DFT results

Compound  Functional  Energy relative to the C2/c structure [meV/atom]
fluorite-type SiO$_2$  non-SCC DFTB (tight binding)  1589